Computed values

bismuth gallium selenide Bi$_{3}$GaSe$_{6}$ (P2$_{1}$/m); r2SCAN+rVV10; volume 28.3 Å³ per atom
copper osmium oxide Cu$_{3}$OsO$_{6}$ (Ia$\bar{3}$); r2SCAN+U; net magnetic moment 0.10 μB per atom
copper vanadium selenide Cu$_{4}$VSe$_{4}$ (P$\bar{4}$3m), (111) slab; r2SCAN; surface energy 0.38 J/m²
copper zinc germanide Cu$_{2}$ZnGe$_{2}$ (Cmmm); r2SCAN; calculated band gap 0.00 eV
Ca4Mg3CdAs4I4 (P-3m1), light: 450, lifetime: 1, gap: HSE06, bands: semilocal; HSE06, with r2SCAN's spin-orbit correction; calculated band gap in the cell 2.12 eV
strontium platinum selenide SrPtSe$_{2}$ (P2$_{1}$/c); r2SCAN; formation energy -1.34 eV per atom
Ge$_{3}$Si$_{4}$P$_{2}$S$_{3}$ (C222); r2SCAN+rVV10; volume 20.9 Å³ per atom
ZrMnP$_{2}$S (P2$_{1}$/m); r2SCAN+rVV10; largest atomic moment 3.76 μB; magnetisation 0.00 T; size of the spin polarisation at Fermi level 0.00 %; lead of parallel spins over the best other order -87 meV per magnetic atom
RbNiMoO4F (C2/c); r2SCAN; volume 15.2 Å³ per atom
nickel indium carbide NiIn$_{4}$C$_{2}$ (P$\bar{3}$); r2SCAN; formation energy -0.03 eV per atom
Sc-Ag-Sn compound ScAg$_{2}$Sn (P3m1); r2SCAN; formation energy -0.35 eV per atom
zirconium tungsten boride Zr$_{2}$W$_{3}$B$_{3}$ (P2/m); r2SCAN; formation energy -0.52 eV per atom
lithium bismuth oxide Li$_{5}$BiO (P2$_{1}$2$_{1}$2$_{1}$); r2SCAN; net magnetic moment 0.00 μB per atom
PtWSe4 (P21/m); r2SCAN+rVV10; volume 21.5 Å³ per atom
barium palladium aluminum oxide BaPdAl$_{2}$O$_{5}$ (C2); r2SCAN; density 4.79 g/cm³; energy above competing phases 74 meV/atom; cohesive energy 5.70 eV/atom
bismuth molybdenum oxide BiMoO$_{3}$ (R3c); r2SCAN+rVV10; density 9.09 g/cm³; energy above competing phases 268 meV/atom; cohesive energy 4.91 eV/atom
zinc manganese oxide Zn$_{3}$Mn$_{5}$O$_{8}$ (R$\bar{3}$m); r2SCAN+U; bulk modulus 172 GPa
gold ruthenium oxide Au$_{2}$RuO$_{6}$ (I4/mmm); r2SCAN; density 8.44 g/cm³; energy above competing phases 112 meV/atom; cohesive energy 3.72 eV/atom
aluminum rhodium oxide AlRh$_{3}$O$_{6}$ (R3); r2SCAN; volume 10.1 Å³ per atom
VMoCoAgZnSi (P1); r2SCAN (remark: the magnetic order is undecided); largest atomic moment 1.44 μB; size of the spin polarisation at Fermi level 2 %
strontium nickel nitride SrNiN (Pnma); r2SCAN (remark: the magnetic order is undecided); net magnetic moment 0.11 μB per atom
Hg2IF (P-421m); r2SCAN+rVV10; volume 28.4 Å³ per atom
cobalt palladium silicide CoPd$_{5}$Si$_{2}$ (P$\bar{1}$); r2SCAN (remark: the magnetic order is undecided); net magnetic moment 0.21 μB per atom
BaCa$_{2}$MnPHF$_{4}$ (R3m); r2SCAN; volume 16.6 Å³ per atom
yttrium manganese cobalt silicide Y$_{4}$MnCoSi$_{4}$ (P2$_{1}$/m); r2SCAN; shear modulus 71 GPa; Young's modulus 170 GPa
barium cadmium arsenide BaCdAs$_{2}$ (Imm2), (150) slab, alternative termination; r2SCAN; surface energy 0.53 J/m²
cobalt gold telluride CoAu$_{2}$Te$_{5}$ (P$\bar{3}$m1); r2SCAN+rVV10; density 9.22 g/cm³; energy above competing phases 78 meV/atom; cohesive energy 3.18 eV/atom; states at Fermi level 0.45 per eV per atom
B20 NiSi (P2$_{1}$3); r2SCAN; density 6.48 g/cm³; energy above competing phases 108 meV/atom; cohesive energy 5.03 eV/atom; states at Fermi level 0.30 per eV per atom [measured: NiSi (B31 (MnP type), Pnma): density 5.86 g/cm³]
Pt2CrTe2 (R3m); r2SCAN; net magnetic moment 0.00 μB per atom
Mn-Ni-Ga compound Mn$_{2}$Ni$_{3}$Ga (Cmmm), double counting: fixed, bands: r2scan, kelvin: 600; r2SCAN+DMFT at 600 K with a fixed double counting; magnetic ions' share of the states at the poorer edge of the gap by DMFT, taken as 0 if there is no gap or a wide band sets it 0.00 %; mean lasting moment of the Mn atoms by DMFT 3.50 μB
CsPO$_{3}$ (Pnma); r2SCAN0; volume 19.7 Å³ per atom
Sc-Ti-Al compound Sc$_{2}$TiAl (P6$_{3}$/mcm); r2SCAN (remark: the magnetic order is undecided); largest atomic moment 1.00 μB; magnetisation 0.29 T; size of the spin polarisation at Fermi level 6 %; lead of parallel spins over the best other order 1 meV per magnetic atom